{"formula": "Al4InTe7", "sg": "Pmn21", "case": "Ge-for-In substitution, 1 in 4", "xc": "DFT (LDA)", "computed maximum bandgap in the neighbourhood of the Fermi energy [eV]": 1.107, "computed gap between the highest occupied and lowest unoccupied levels [eV]": 0.000}
{"formula": "Ga2InP3", "sg": "P-4m2", "case": "neutral H interstitial defect, 24-atom cell", "xc": "TASK", "remark": "doubtful: a missing or small moment may come from starting with too little spin, or none", "computed maximum bandgap in the neighbourhood of the Fermi energy [eV]": 1.053}
{"formula": "CrB-type GaLa", "sg": "Cmcm", "xc": "DFT-PBEsol", "average DOS within approximately ±0.2 eV of the Fermi level [states/eV per atom]": 0.956, "avg. Fermi velocity vF [10⁵ m/s]": 2.312}
{"formula": "LaS2", "sg": "Pnma", "case": "(100) surface, 8.0 Å film", "xc": "hybrid DFT (HSE06)", "remark": "doubtful: the cells may differ in a second way, such as a distortion that only some of them made, so their differences needn't come from the stated change", "computed smallest valence-to-conduction band gap at the same k-point [eV]": 2.673}
{"formula": "ScInGa2O6", "sg": "Cm", "case": "neutral Ga vacancy (4-fold site), 30-atom cell, from the pure elements", "xc": "MACE-MPA-0+D3(BJ) (machine-learned potential)", "E_f [eV]": 9.12}
{"formula": "NiRh5", "case": "(110) surface slab, about 8 Å thick ({100} on the underlying cubic axes), with Pd for the outermost Ni", "xc": "DFT-PBEsol", "WF [eV]": 5.24}
{"formula": "(110)-oriented NbTa2TiC4 surface", "sg": "P4/mmm", "case": "8.8 Å film", "xc": "hybrid DFT (HSE06)", "WF [eV]": 3.49}
{"formula": "RuW2B2", "sg": "P4/mbm", "case": "neutral B vacancy, 30-atom cell, from the pure elements", "xc": "OFR2", "remark": "doubtful: it includes the strain energy of another functional's geometry", "E_f [eV]": 2.26}
{"formula": "Zn2RuTi3", "sg": "P4/mmm", "xc": "DFT-PBEsol", "average DOS within approximately ±0.2 eV of the Fermi level [states/eV per atom]": 0.450, "GH [GPa]": 72.32, "E_VRH [GPa]": 187.7, "elastic stiffness constant C11 [GPa]": 248.2, "elastic stiffness constant C12 [GPa]": 115.6, "elastic stiffness constant C13 [GPa]": 124.2}
{"formula": "VNb2ZrN4", "sg": "Imm2", "xc": "r2SCAN+SOC", "average DOS within approximately ±0.2 eV of the Fermi level [states/eV per atom]": 0.413}
{"formula": "SrPd3P", "sg": "C2/m", "case": "Au substituting for Pd (12-fold site), 1 in 18", "xc": "DFT (r2SCAN)", "length of lattice vector a [angstrom]": 8.420, "unit-cell edge length b [angstrom]": 8.402, "c-axis length [angstrom]": 5.292, "average nearest-neighbor distance at the 2-coordinate dopant site [angstrom]": 2.440, "ΔV/V (per-atom volumes) [%]": 0.815}
{"formula": "BaVS3", "sg": "Cmc21", "case": "(110) surface, 23.0 Å film", "xc": "HISS", "maximum atom-resolved spin moment [μB]": 1.157}
{"formula": "Co5Ag2Cu", "sg": "P3m1", "case": "Cd substituting for Ag (next to 6 Ag and 6 Co), 12.5% Cd", "xc": "DFT (LDA)", "average DOS within approximately ±0.4 eV of the Fermi level [states/eV per atom]": 0.939, "spin polarization near the Fermi level [%]": -54.37, "M_tot per cell [μB]": 31.09, "maximum atom-resolved spin moment [μB]": 1.613}
{"formula": "Mg2AgAlSe4", "sg": "I-42m", "xc": "MACE-MPA-0 (machine-learned potential)", "remark": "without LO-TO splitting", "highest phonon wavenumber at q = 0 (without LO–TO splitting) [cm⁻¹]": 329}
{"formula": "BiSn3In3Cu4Sb", "sg": "Pm", "xc": "DFT (r2SCAN)", "formation energy [eV/atom]": 0.05}
{"formula": "PtTaSSe3", "sg": "P3m1", "case": "neutral Se vacancy (site 3 of 3), 24-atom cell, from the pure elements", "xc": "rev-vdW-DF2", "remark": "doubtful: it includes the strain energy of another functional's geometry", "E_f [eV]": 1.66}
{"formula": "VMg2O3", "sg": "C2/m", "case": "neutral Mg antisite on the vanadium site, 48-atom cell", "xc": "SCAN0", "remark": "doubtful: the run may have ended in a false, metastable or unconverged electronic or spin state", "computed maximum bandgap in the neighbourhood of the Fermi energy [eV]": 4.269, "computed gap between the highest occupied and lowest unoccupied levels [eV]": 4.269, "M_tot per cell [μB]": 1}
{"formula": "Cu3NiMg2", "sg": "R-3m", "case": "neutral Cu vacancy, 24-atom cell, from the pure elements", "xc": "vdW-DF-cx", "remark": "doubtful: it includes the strain energy of another functional's geometry", "E_f [eV]": 1.46}
{"formula": "(110)-oriented Ni2PdCo surface", "sg": "P4/mmm", "case": "9.1 Å film", "xc": "vdW-DF2", "average DOS within approximately ±0.2 eV of the Fermi level [states/eV per atom]": 1.322, "spin polarization near the Fermi level [%]": -69.60, "maximum atom-resolved spin moment [μB]": 1.873}
{"formula": "TaMoN", "sg": "R3m", "case": "(11-20) surface, 5.9 Å film", "xc": "MACE-MPA-0 (machine-learned potential)", "E_surf [J/m^2]": 2.16}
{"formula": "(11-20)-oriented Cu2Nb surface", "sg": "P6/mmm", "case": "8.5 Å film", "xc": "optB86b-vdW", "computed electronic band gap [eV]": 0.00}
{"formula": "ε-Ti2N", "sg": "P42/mnm", "case": "Nb substituting for Ti, 1 in 16", "xc": "DFT (r2SCAN)", "length of lattice vector a [angstrom]": 4.949, "c-axis length [angstrom]": 3.028, "average nearest-neighbor distance at the 3-coordinate dopant site [angstrom]": 2.132, "ΔV/V (per-atom volumes) [%]": 0.734}
{"formula": "CoBaSe2O8", "sg": "C2/m", "xc": "DFT-PBEsol", "remark": "doubtful: the cell isn't fully relaxed", "magnetic moment [μB per atom]": 0.25}
{"formula": "(010)-oriented Mo2TiZrC4 surface", "sg": "C2/m", "case": "7.7 Å film", "xc": "DFT (LDA)", "WF [eV]": 4.11}
{"formula": "copper sulfate", "case": "neutral Cu vacancy in a sheet, 24-atom cell", "xc": "DFT-PBEsol", "geometric thickness (center to center of the outermost atoms) [angstrom]": 3.147, "mean radial displacement of the defect's first coordination shell (positive outward) [angstrom]": 0.025, "greatest distance moved by any host atom [angstrom]": 0.384}
{"formula": "(100)-oriented WNb2Si2 surface", "sg": "P4/mbm", "case": "9.8 Å film", "xc": "DFT (LDA)", "computed electronic band gap [eV]": 0.00}
{"formula": "NiPdTaTe3", "sg": "P21/m", "case": "two-dimensional crystal, 1 layer", "xc": "DFT (LDA)", "remark": "doubtful: it includes the strain energy of another functional's geometry", "formation energy [eV/atom]": -0.23}
{"formula": "Pd2PtGe2", "sg": "Cmc21", "case": "(100) surface, 5.7 Å film", "xc": "DFT (r2SCAN)", "computed electronic band gap [eV]": 0.00}
{"formula": "D024 TiPt3", "sg": "P63/mmc", "case": "(0001) surface, 6.7 Å film", "xc": "vdW-DF3-opt1", "remark": "doubtful: it includes the strain energy of another functional's geometry", "E_surf [J/m^2]": 2.18}
{"formula": "Zr2MnIn2S6", "sg": "C2/m", "case": "Pb-for-In substitution, 1 in 6", "xc": "DFT-PBEsol", "remark": "not the ground state", "computed gap between the highest occupied and lowest unoccupied levels [eV]": 0.000}
{"formula": "US2O9", "sg": "P-1", "xc": "hybrid DFT (HSE06)", "computed maximum bandgap in the neighbourhood of the Fermi energy [eV]": 4.690, "computed gap between the highest occupied and lowest unoccupied levels [eV]": 4.690}
{"formula": "Au3Rh2NiAg6", "sg": "Cmmm", "xc": "DFT (LDA)", "magnetic moment [μB per atom]": 0.09}